First-principles data

Q: What does r2SCAN give for Nb7Ni (space group No. 166) (uniaxially strained by +1% along [11-20])?
A: The lattice parameter a is 9.249 Å, the length of lattice vector c is 11.05 Å, the ρ is 8.574 g cm⁻³, the mean NN distance is 2.738 Å, the smallest first-neighbour distance of niobium is 2.670 Å and the longest Nb–neighbour distance in the first coordination sphere is 3.283 Å.

Task: estimate the LDA result for CNiO5 (space group No. 1) (spin-parallel state).
Answer: mean atomic volume 10.0 Å³/atom

Task: estimate the LDA result for Sr3CaAu6Ag2 (space group F222) (at 0.5 GPa).
Answer: calculated electronic band gap 0.00 eV

Q: What does r2SCAN give for Ti3Mo2Ru5 (space group P4/mmm)?
A: The ρ is 9.631 g cm⁻³, the mean NN distance is 2.647 Å, the lattice parameter a is 2.995 Å, the length of lattice vector c is 16.16 Å and the ⟨dNN⟩ (Ti site, 12-fold coordination) is 2.744 Å.